Calculated properties

Compound, Space group, System, Functional, Remark, Result
bare Rh(111) surface, -, "C atom (in C4H10NSi; bonded to 3 H and C; one of 2 alike) of reacted SiH3(NEt2) (split into C4H10NSi (on Rh) and 3 × H (on Rh)), surface concentration Γ = 1.01 nm⁻²", RPBE ΔSCF on r2SCAN+rVV10 geometries, "not checked against measurements; other products may be lower; the hole is probably overscreened in this small cell; a charge-transfer final state, so the main line may lie higher", "core-level C 1s binding-energy shift (relative to C bonded to 3 H and C in gaseous SiH3(NEt2), after adding the adsorbate-free surface's work function) -0.80 eV"
one Br atom on free-standing graphene with a divacancy whose 4 rim atoms are replaced by N, -, -, transition-state theory on rev-vdW-DF2 on r2SCAN+rVV10 geometries, "not checked against measurements; the atom probably desorbs more easily than it passes; rough, by a factor of ten or more; no tunnelling", "log10 of the rate of crossing the barrier through the sheet in s⁻¹ (from where it lands, 25 °C) -40.5; log10 of the rate of crossing the barrier through the sheet in s⁻¹ (from where it lands, 400 °C) -11.8"
"indium zinc oxide (amorphous, 5 In per 1 Zn)", -, "O atom (bonded to 3 In; 3.46 Å from the defect) at interstitial H (charge +1; as a hydroxyl; nearest metals In at 2.6 Å, In at 2.8 Å, In at 2.9 Å, In at 2.9 Å and In at 3.1 Å)", LAK on r2SCAN geometries, such values missed their lab check; a learned potential made the glass, quadrupole coupling C_Q of ¹⁷O 4.72 MHz
clean ruthenium (0001) surface, -, "ordered monolayer of the thiol C18H38S (R-SH → RS* + ½ H2, R = octadecyl), Γ = 5.29 molecules nm⁻², 1/cell", r2SCAN+rVV10 on rev-vdW-DF2 geometries, not checked against measurements, "reaction energy per molecule (from the uncoated surface and the gas, negative if favourable) -3.70 eV; work function of the uncoated surface 5.16 eV"
"indium zinc oxide (amorphous, 2 In per 1 Zn)", -, "H atom (of a hydroxyl; nearest O at 0.969 and 2.12 Å; its O has Zn at 1.98 Å (which has 4 O), In at 2.23 Å (6 O), In at 2.27 Å (6 O)) at an O vacancy holding two H (charge +2; as one H on metal and a hydroxyl; the missing O was bonded to 3 In and 1 Zn; nearest metals In at 2.1 Å, In at 2.1 Å, In at 2.6 Å, Zn at 2.9 Å and In at 3.2 Å)", r²SCAN, "such values missed their lab check, which had only other elements; a learned potential made the glass", quadrupole coupling C_Q of ²H 0.290 MHz; field-gradient asymmetry η 0.04
α-Al2O3, R-3c, "Hf on Al's site next to Si on Al's site, charge -1, spin 1/2, about C3 symmetry, nucleus: Al with 6 O at 1.78 to 1.99 Å, 3.0 Å from the atom with the most spin, mean of 3 alike", PBEsol on HSE06 geometries, this charge is never the stable one, quadrupole coupling eQVzz/h of ²⁷Al -5.40 MHz; net spin on the atom (in its Voronoi cell) 0.003 electrons
Si(110) slab with H atoms on the remaining surface sites, -, "band of the Ge-Si stretch of SiH bonded to two Cl and Ge (one mode per cell) at the reacting site after the step SiH2Cl2(g) → SiHCl2* + H* (at two bonded surface atoms (bare Ge and bare Ge)), A_cell = 1.3 nm²", rev-vdW-DF2, not checked against measurements; the product may have lower forms, "infrared intensity (per cell, field normal to the surface) 0.1 km/mol"
amorphous 10:1:1 indium-gallium-zinc oxide, -, "Zn atom (bonded to 4 O; to 5 O without the defect; 3.49 Å from the defect) at interstitial H (charge -1; as a hydroxyl; nearest metals In at 2.6 Å, In at 2.6 Å, In at 2.7 Å, In at 2.8 Å and In at 3.1 Å)", LAK on r2SCAN geometries, "such values missed their lab check; a learned potential made the glass; it may ionize in a larger cell; metals trap two of the electrons, and in HSE06 such forms are almost never as stable as charge +1", quadrupole coupling C_Q of ⁶⁷Zn -24.0 MHz
monoclinic ZrO2, -, "chlorine-carbon pair (Cl_O–C_O), charge 0, spin 1/2, on the O site with 4 Zr at a mean 2.21 Å and the O site with 3 Zr at a mean 2.09 Å, about C1 symmetry, nucleus: Cl with 3 Zr at 2.43 to 2.58 Å, 1 C at 2.49 Å and 3 O at 2.67 to 2.78 Å, part of the defect, 2.49 Å from the atom with the most spin", HSE06, this charge is never the stable one; the isotropic part lacks core polarization; in a test radical the isotropic part was over 25% off the all-electron value, principal ³⁵Cl hyperfine value (smallest in size) 52.4 MHz; principal ³⁵Cl hyperfine value (middle in size) 52.6 MHz; principal ³⁵Cl hyperfine value (largest in size) 98.4 MHz
"Si_Zn-doped MgZnO2 (Pmc21) at 6.25% site fraction, 1.3×10²¹ Si/cm³", -, "ordered alloy, periodic dopants in charge state q = 0, undoped lattice parameters from r2SCAN, w/o SOC", LAK on r2SCAN geometries, not checked against measurements, Fermi level above the conduction band edge 1.528 eV
"gallium zinc oxide (amorphous, 1 Ga per 2 Zn)", -, "O atom (neighbours Ga at 1.91 Å (which has 3 O), Ga at 1.92 Å (4 O), Zn at 2.03 Å (5 O), Zn at 2.07 Å (4 O); 3.08 Å from the defect) at an O vacancy holding one H (charge 0; as H on metal; the missing O was bonded to 3 Ga; nearest metals Ga at 1.7 Å, Ga at 1.9 Å, Ga at 2.3 Å, Zn at 3.4 Å and Zn at 3.7 Å)", r²SCAN, a learned potential made the glass; it may ionize in a larger cell; this form is never the stable one in HSE06, net s spin on the atom (in its PAW sphere) 0.010 electrons; net p spin on the atom (in its PAW sphere) 0.025 electrons
single tantalum adatom on a bare NiAl(110) surface, -, -, RPBE, the same calculation in r2SCAN+rVV10 missed its lab check on barriers, hopping diffusion barrier in the easiest direction 0.733 eV; hopping diffusion barrier in the second easiest direction 0.926 eV
gas-phase abstraction Al(CH3CH(CH3)O)(CH3)2 + O → Al(CH3CH(CH3)O)(CH2)(CH3) + OH, -, -, ωB97X-D3(BJ), -, C-H distance (reacting bond in the first reactant) 1.10 Å; C-H Mayer bond order (reacting bond in the first reactant) 0.93; Hirshfeld charge on the Al in the first reactant 0.61 e; Hirshfeld charge on the C at the reaction site in the first reactant -0.31 e
polar orthorhombic (Pca21) ZrO2 with Sn on 6.25% of the cation sites, -, "in-plane cell vectors of the polar phase's (001) plane scaled by +2% biaxial strain, own orientation of lowest energy, one special quasi-random Zr30Sn2O64 cell", r²SCAN, not checked against measurements, energy relative to the polar Pca21 film -12.3 meV per formula unit
Al8SbAs7, F-43m, "Mn on Al's site, an ordered alloy, on the 16e site with 3 As + 1 Sb neighbours at a mean 2.49 Å", HSE06, a further charge may be stable; this method missed its lab check, highest stable charge 0.00 e; lowest stable charge -1 e
one S atom on free-standing graphene with a four-atom hole (one C and its three neighbours), -, -, r2SCAN+rVV10, r2SCAN+rVV10 missed the one such barrier measured; bonds of the sheet break open, energy relative to the free atom (at the transition state for passing through) -5.00 eV; energy relative to an adatom on the pristine sheet (at the transition state for passing through) -4.43 eV